r²SCAN+rVV10 run on Ir(111) surface with a 1/4 ML (2×2) oxygen overlayer in fcc hollow sites, surface Ir atom (bonded to H and 9 Ir; 1.2 Å below the adsorbate-free surface's top heavy atom) beside intact adsorbed SiHMe3, surface coverage 0.98 nm⁻² (remark: at best metastable, as a reacted form is lower) finished: bond length Ir-H = 1.66 Å, shortest bond length Ir-Ir = 2.72 Å, longest bond length Ir-Ir = 2.74 Å